Simulation summary

crystal & case & functional & remark & result \\
\hline
SiO$_2$(101) (α-cristobalite, 4.9 single silanols/nm²) & reaction O-H* + Si(OMe)4 + H2O → O-Si(OMe)3* + MeOH + H2O (first ligand exchange), computational cell spanning 1.63 nm^2 & r2SCAN+rVV10 & the saddle covers only part of the step & H-O distance at the transition state (a bond that the reaction forms, shorter of two) 1.12 Å; H-O distance at the transition state (a bond that the reaction forms, longer of two) 1.25 Å; TS bond length of the new Si-O bond 1.86 Å; transition-state O-H bond length, shorter of the two bonds broken 1.15 Å; interatomic O-H distance at the TS for the longer of two bonds that break 1.32 Å; TS bond length of the scissile Si-O bond 1.74 Å \\
amorphous InGaZnO4 with 6.9 OH per nm² & reaction OH* + AcOH → OAc* + H2O (surface group's replacement), 1.16 nm² cell & r2SCAN+rVV10 & one patch of a glass that a learned potential made & TS bond length of the new H-O bond 1.14 Å; TS bond length of the new Ga-O bond 2.88 Å; TS bond length of the scissile O-H bond 1.28 Å; TS bond length of the scissile Ga-O bond 1.86 Å \\